crystal & symmetry & system & method & result \\
\hline
monoclinic ordered Hf₀.₅Zr₀.₅TaSe₄ & Cm & I-for-Se substitution (site 6 of 8), 1/16 substitution & rVV10 & N(E) within ~0.4 eV of E_F 0.428 states/eV per atom \\
orthorhombic IrLa₂Ni₃Sn₄ & C222 & Al-for-Sn substitution (site 2 of 3), 1/12 substitution & PBEsol & N(E) within ~0.4 eV of E_F 0.657 states/eV per atom \\
hexagonal Hf₅N₆Ti & P6̄m2 & Nb-for-Hf substitution (site 3 of 3), 1/20 substitution & PBEsol & N(E) within ~0.4 eV of E_F 0.261 states/eV per atom \\
cubic Ba₂Ir₃O₉ & I23 & Sb-for-Ir substitution, 1/6 substitution & HSE03 & N(E) within ~0.4 eV of E_F 0.243 states/eV per atom \\
delta-Al₃Ni₂ & - & Cu-for-Ni substitution, 1/18 substitution & HSE06 & N(E) within ~0.4 eV of E_F 0.206 states/eV per atom \\
trigonal C₂In₂TaTi₃ & P3m1 & - & HSE06 & N(E) within ~0.4 eV of E_F 0.267 states/eV per atom \\
orthorhombic MgO₄Ru & Pnc2 & neutral Ru-on-Mg antisite, supercell size: 24 atoms & TM & N(E) within ~0.4 eV of E_F 0.648 states/eV per atom \\
orthorhombic AgCa₂Si₃ & Fmmm & As-for-Si substitution (site 2 of 2), 1/12 substitution & r2SCAN+SOC & N(E) within ~0.4 eV of E_F 0.232 states/eV per atom \\
orthorhombic ordered W₁.₅Mo₁.₅Al & Pmm2 & vanadium-for-W substitution (site 1 of 2), 1/12 substitution & r2SCAN & N(E) within ~0.4 eV of E_F 0.391 states/eV per atom \\
CaMg8Y3 & P3m1 & neutral Y vacancy (next to 3 Ca, 12 Mg and 1 Y), 36-atom cell & LDA & N(E) within ~0.4 eV of E_F 0.991 states/eV per atom \\
Ca3Cu7Ga2 & C2/m & Si substituting for Ga, 1 in 6 & LDA & N(E) within ~0.4 eV of E_F 0.472 states/eV per atom \\
orthorhombic NbPd₂ & Immm & Bi-for-Nb substitution, 1/9 substitution & r2SCAN & N(E) within ~0.4 eV of E_F 0.648 states/eV per atom \\
tetragonal Ag₂BaSn₂ & I4/mmm & Rb-for-Ba substitution, 1/5 substitution & HSEsol & N(E) within ~0.4 eV of E_F 0.344 states/eV per atom \\
Hf6Zr2CN7 & Pmmm & - & r2SCAN & N(E) within ~0.4 eV of E_F 0.267 states/eV per atom \\
monoclinic CaSc₂Se₄Y & P2/m & Sr-for-Ca substitution, 1/4 substitution & HSE06 & N(E) within ~0.4 eV of E_F 0.411 states/eV per atom \\
hexagonal InPt₅ & P6̄2m & Co-for-Pt substitution (next to 3 In and 9 Pt), x_Co = 20% & PBEsol & N(E) within ~0.4 eV of E_F 1.019 states/eV per atom; near-E_F spin polarization -49.04 %; cell spin magnetic moment 2.137 μ_B; maximum site-projected spin moment 1.801 μ_B \\